Computed values

Compound	Space group	Case	Method	Remark	Result
the gas-phase reaction cyclo[C(CH3)CH2CH2CH2CH2CH] → cyclo[C(CH3)CCHCH2CH2CH2] + H2	-	-	RPBE//PBE0-D3(BJ)	not checked against measurements	reaction enthalpy at 298 K 254.3 kJ/mol
freestanding (0001)-oriented film of wurtzite AlN (P63mc, 10 cation layers thick)	-	2×2 in-plane cell, positive termination decorated with F⁻ and negative termination with H⁺, 3 of each per 33 Å²	r2SCAN+rVV10	not checked against measurements	mean bond length in cation layer 7 (counted from the polarization's positive face) 1.889 Å; mean bond length in cation layer 8 (counted from the polarization's positive face) 1.890 Å; mean bond length in cation layer 9 (counted from the polarization's positive face) 1.890 Å; mean bond length in cation layer 10 (counted from the polarization's positive face) 1.876 Å
additional Bi atom in organosilicate glass (SiCOH) with a 25% fraction of CH2 bridging groups	-	charge 0 e, most stable site in each amorphous cell, cell-averaged	PBEsol on r2SCAN geometries	not checked against measurements; the glass is a bond-switching model	solution energy (against bulk Bi) 2.70 eV; solution energy (against a free Bi atom) -0.20 eV
β-gallium oxide	-	vacant Ga lattice site, defect of charge -3 on a tetrahedral Ga site, directional average, phonon scattering by free carriers not included	HSE06 (partly with r2SCAN force constants) + T-matrix and Boltzmann transport	the same calculation in r2SCAN missed its lab check on dopants that give free carriers; the defect's scattering is probably a little low; the change in the bonds probably reaches beyond the atoms calculated; a lower structure may have been missed; this charge state may not be the stable one	threshold defect concentration (lowering the lattice thermal conductivity at 300 K by 10%) 2.5e+19 cm⁻³; threshold defect concentration (lowering the lattice thermal conductivity at 300 K by 50%) 3.9e+20 cm⁻³
clean C54-TiSi2(001)	-	O atom (bonded to C, and to Ti of the surface) of intact adsorbed hexafluoroacetylacetone (enol), at a coverage of 0.64/nm²	RPBE ΔSCF on r2SCAN+rVV10 geometries	not checked against measurements; the thin slab distorts; the surface is metastable, as it has a lower form	core-level O 1s binding-energy shift (relative to O bonded to C in gaseous Hhfac, after adding the adsorbate-free surface's work function) -3.40 eV
tetragonal P4mm PbTiO3(001) slab between two Rh-terminated RhAl(001) contacts held at the same potential	-	16 cation planes thick, ending in TiO2 below and PbO above, CsCl-type RhAl strained to fit the film, abrupt single-domain model, at the bottom electrode	r2SCAN+rVV10	this method missed its lab check; the electrode is strained by up to 7.8%; carriers spilled into the film in r2SCAN+rVV10, so barriers and fields reflect a pinned band edge, not the interface; includes any change in the interface's bonding	change in the electron barrier on polarization switching (pointing away from the electrode minus toward it) 1.33 eV; change in the electron barrier on polarization switching (pointing away from the electrode minus toward it, scaled to a thick film) 1.54 eV; effective screening length 0.074 Å
the reaction SiH2I* → SiH2* + I* on Si-terminated tetragonal WSi2(112)	-	-	RPBE//rev-vdW-DF2	no saddle, as the path falls straight to the products	energy of the proposed path's top above the adsorbed reactant 0.34 eV
Σ53 (950)[001] symmetric tilt grain boundary in fcc Al	-	-	DFT-r2SCAN	-	radius of the largest interstitial hole, to the nearest nucleus 2.36 Å
amorphous InGaZnO4 of low density (4.75 g/cm³)	-	O atom (bonded to 2 In, 1 Ga and 1 Zn; 3.30 Å from the defect) at an O vacancy (charge +2; the missing O was bonded to 1 In and 2 Ga; nearest metals In at 2.0 Å, Ga at 2.7 Å, Ga at 3.0 Å, Ga at 3.2 Å and Ga at 3.7 Å)	DFT-r2SCAN	such values missed their lab check; a learned potential made the glass; includes a lasting rearrangement of the glass	quadrupole coupling C_Q of ¹⁷O 2.63 MHz; field-gradient asymmetry η 0.15
the gas-phase reaction HfCl4(thf) → HfCl4 + THF	-	thf: tetrahydrofuran	a collision-limit estimate on PBE0-D3(BJ)	not checked against measurements	log10 of an upper bound on the high-pressure rate constant in s⁻¹ (200 °C) 8.9; log10 of an upper bound on the high-pressure rate constant in s⁻¹ (300 °C) 10.5; log10 of an upper bound on the high-pressure rate constant in s⁻¹ (400 °C) 11.6
MoOI adsorbed on Mo/Si-terminated tetragonal MoSi2(110)	-	-	RPBE//rev-vdW-DF2	the same calculation in rev-vdW-DF2 missed its lab check	adsorption energy (negative if bound) -4.23 eV; formation energy (against Mo(s), HI(g), H2O(g) and H2(g)) -1.52 eV
lithium–copper neutral-atom pair in isolation	-	spin-polarized (unrestricted), lowest state found	scalar-relativistic r2SCAN	-	expectation value of S² (0.3 Å apart) 2.00; expectation value of S² (0.35 Å apart) 2.00; expectation value of S² (0.4 Å apart) 2.00; expectation value of S² (0.45 Å apart) 2.00; expectation value of S² (0.5 Å apart) 2.00; expectation value of S² (0.6 Å apart) 0.00
4-layer stack of H-MoTe2 in AbA BaB AcA CaC stacking	-	stacking sequence read from the bottom up, capital letters denote anions	rev-vdW-DF2	not checked against measurements	lattice constant (fixed at the lone layer's) 3.523 Å; interlayer binding energy (per interface) 23.64 meV/Å²; electrostatic potential step (vacuum above minus below) -58.1 mV; out-of-plane 2D polarization (positive upward) -0.514 pC/m
amorphous SiO2 bearing 4.1 silicon-bound CH3 groups per square nanometer	-	surface Si atom (bonded to 3 O, and to O of the adsorbate; 2.0 Å below the adsorbate-free surface's top heavy atom) beside reacted HCOOH (turned into C2H5O2 (with CH3 from the slab, on Si)), at a coverage of 0.69/nm²	HSE06 ΔSCF on r2SCAN+rVV10 geometries	its lab check passed, but had no case like this; one small patch, and a learned potential made the glass; other products may be lower	core-level Si 2p3/2 binding energy (from the vacuum level of the adsorbate-free surface, calibrated to one measured line) 108.03 eV; core-level Si 2p3/2 binding-energy shift (relative to the substrate's own line) -0.07 eV
nitrogen incorporated in place of oxygen in an amorphous In-Zn-O network (In-to-Zn ratio of 5 to 1)	-	averaged over sites	DFT-r2SCAN	a learned potential made the glass; not checked against measurements, and a related check on crystals missed; the sites that gave a value needn't be typical	reaction energy of filling the O vacancy (negative if favourable) (from ½N2, charge +2 when empty and -1 when filled, Fermi level at the conduction band minimum) 2.48 eV; reaction energy of filling the O vacancy (negative if favourable) (from ½N2, charge 0 when empty and -1 when filled, Fermi level at the conduction band minimum) 1.31 eV
3C-silver	-	Mn_Ag defect	DFT-r2SCAN	the same calculation in PBEsol missed its lab check	isotropic principal value of the elastic dipole (positive if it expands the crystal) -0.7 eV
V_O near the a-HfO2/a-In3GaZn2O8 interface	-	site in the amorphous HfO2 film, 3.4 Å off interface 1, CN = 3 (Hf)	HISS	one site in one model; one charge is only metastable; the defect moves or rebonds away from this site; not converged with the cell's size; a lower structure may be missing; the same calculation in HSE06 missed its lab check	transition level above valence band of amorphous In3GaZn2O8 (+2/+1) 4.47 eV; transition level above valence band of amorphous In3GaZn2O8 (+2/0) 4.10 eV
defect-free Si-O bonding site near the interface of an a-SiO2 film on a-InGaZnO4 (model 2)	-	2.1 Å into the amorphous SiO2 from interface 1, total charge 0, reaction: Si-O + a free H atom → Si• + H-O	HISS	one path at one site in one model; an end point may not be fully relaxed; a higher saddle may be missing; more than one step, with one saddle converged; not checked against measurements	energy of the transition state relative to the neutral site alone and a free H atom 1.12 eV
V	Im-3m	interstitial N, under 1 bar of N2, if no compound forms	DFT-r2SCAN	this method missed its lab check on heats of solution; run without spin, though r2SCAN would give the crystal moments; beyond the dilute limit, so only a formal value	log10 of the solubility in N atoms per host atom (100 °C) 40.0; log10 of the solubility in N atoms per host atom (400 °C) 20.3; log10 of the solubility in N atoms per host atom (800 °C) 11.3
Al-doped polar orthorhombic HfO2 (Pca2₁) with Al on 6.25% of cation sites and charge-compensating vacancies on 1.56% of O sites	-	(111) film, in-plane biaxial strain +1%, a single quasi-random Hf30Al2O63 configuration	r2SCAN+rVV10	-	mean Bader charge of Al 2.59 e; mean Bader charge of Hf 2.73 e; mean Bader charge of O -1.38 e
Ti2Rh	I4/mmm	-	PBEsol + Boltzmann transport	the same calculation in r2SCAN missed its lab check	electron mean free path at 295 K, as ρλ over the phonon-limited resistivity (along a) 15.3 nm; electron mean free path at 295 K, as ρλ over the phonon-limited resistivity (along c) 14.1 nm; current-weighted electron mean free path at 295 K (along a) 15.9 nm; current-weighted electron mean free path at 295 K (along c) 15.4 nm
C-type scandium oxide	-	(H_i–H_i) defect complex, lowest-energy configuration for each charge state	DFT-r2SCAN	the pair may not be bound; not checked against measurements	transition level above valence band (+2/0) 2.59 eV; pressure coefficient of the transition level's height above the valence band (+2/0) -5 meV/GPa; pressure coefficient of the transition level's depth below the conduction band (+2/0) 13 meV/GPa
Bi_Se in free-standing monolayer 2H-WSe2	-	-	rev-vdW-DF2	such values missed their lab check	transition level above valence band (+1/0) -0.22 eV; transition level below conduction band (+1/0) 1.82 eV; transition level relative to the vacuum level (+1/0) -5.54 eV; transition level above valence band (0/-1) 0.62 eV; transition level below conduction band (0/-1) 0.98 eV; transition level relative to the vacuum level (0/-1) -4.70 eV
N dangling bond (backed by two Ga and one Al) with O in place of the N near the interface of SiO2 on the polar faces of Al0.25Ga0.75N	-	1.1 Å deep in Al0.25Ga0.75N, interface 2, N-face (000-1) Al0.25Ga0.75N/SiO2	DFT-r2SCAN	one site in one model; not checked against measurements	passivation reaction energy (negative if exothermic) exchanging atoms with O2 molecules and N2 molecules (Fermi level at mid-gap of Al0.25Ga0.75N) -4.30 eV
gas-phase reaction WCl5(NEtMe) → WCl5 + NEtMe	-	-	CCSD(T)//PBE0-D3(BJ)	not checked against measurements; spin-orbit coupling is treated only roughly	bond dissociation enthalpy at 298 K 223.1 kJ/mol
a-MgAl2O4	-	reaction Al-O + H2O → Al-OH + H-O of one molecule with one Al-O bond, one representative bond, d(Al–O) = 1.78 Å, forming ∠Al–O–Al = 112° and 117°, attacked Al bound to 4 O, leaving O to 3 Al	r2SCAN on r2SCAN+rVV10 geometries	the same calculation in r2SCAN+rVV10 missed its lab check on reaction energies; a learned potential made the glass; other bonds change too; the search is unsure in glasses with a metal; the attacked bond doesn't fully break	reaction energy (from the free gas and the empty glass, negative if favourable) 1.02 eV
4H-silicon carbide	-	O_C defect, 4H polytype, charge +1, spin 1/2, on the hexagonal site of C, about Cs symmetry, nucleus: C with 4 Si at 1.88 to 1.89 Å, 4.59 Å from the atom with the most spin	DD-PBE0 on HSE06 geometries	-	isotropic ¹³C hyperfine coupling a 16.8 MHz; axial ¹³C hyperfine coupling b (A∥ = a + 2b) 1.63 MHz; net spin on the atom (in its Voronoi cell) 0.017 electrons
dissociation of ZrF(OH)2 into Zr(OH)2 and F in the gas phase	-	-	CCSD(T)//ωB97X-D3(BJ)	not checked against measurements; a ground state's spin is unsure	bond dissociation energy at 0 K 7.01 eV
freestanding (101)-oriented tetragonal ZrO2 (P42/nmc) thin film with a thickness of 6 cation layers	-	indexed on a 3.6 × 3.6 × 5.2 Å cell, bare, doped with 1 Al for Zr and 1 interstitial H per 45 Å² cell, dopants in the middle layers	r2SCAN+rVV10	not checked against measurements; the doped film is only metastable	mean effective coordination number of Al 4.6; mean bond length of Al 1.863 Å; mean Bader charge of Al 2.50 e; shortest distance from Al to H 2.08 Å; mean change in the bond vectors far from the dopants 0.08 Å
a free-standing (010) film of 7 cation layers cut from brookite (Pbca) TiO2	-	indexed on a 9.2 × 5.4 × 5.1 Å cell, bare	r2SCAN+rVV10	not checked against measurements	surface stress along the cell's 5.12 Å edge (positive if tensile) 0.78 N/m; surface stress perpendicular to the cell's 5.12 Å edge (positive if tensile) -2.22 N/m; magnitude of the shear surface stress along the cell's 5.12 Å edge 0.00 N/m
the reaction IrCl(CO)3* + Al* → Ir(CO)3* + AlCl* on Al/Ir-terminated IrAl(110)	-	-	harmonic transition-state theory on r2SCAN+rVV10//rev-vdW-DF2	the same calculation in rev-vdW-DF2 missed its lab check on barriers; only an estimate, as no saddle converged	log10 of the forward rate constant in s⁻¹ (200 °C, per site at unit coverages) 12.1; log10 of the forward rate constant in s⁻¹ (300 °C, per site at unit coverages) 12.4; log10 of the forward rate constant in s⁻¹ (400 °C, per site at unit coverages) 12.6; log10 of the backward rate constant in s⁻¹ (300 °C, per site at unit coverages) -3.6
single K atom on freestanding h-BN monolayer with a 21.8° tilt grain boundary of pentagon-heptagon (5-7) pairs containing N-N bonds	-	as adsorbed, bottom-side approach	r2SCAN+rVV10	this method missed its lab check	height above the sheet's mid-plane -3.10 Å